formula  case  theory  remark  ΔEsw (switching barrier) [meV per formula unit]  energy difference between the reversed and initial states at fixed dopant positions [meV per formula unit]  half the switched polarization along c [μC/cm2]
polar orthorhombic (Pca21) HfO2 with Ba on 6.25% of the cation sites and compensating vacancies on 3.12% of the O sites  (111)-oriented film at -2% epitaxial strain, biaxial, one Hf30Ba2O62 special quasirandom structure, uniform switching through the Pbcm phase, oxygen ions passing through the cation planes  LDA  not checked against measurements  119.4  -5.5  58.3
polar Pca2₁ phase of ZrO2 with 6.25 cat.% Ge and 6.25 cat.% Sn  σ = 0, one Zr28Ge2Sn2O64 SQS supercell, coherent polarization reversal with polar/spacer layer exchange  LDA  not checked against measurements  10.4  -4.1  43.1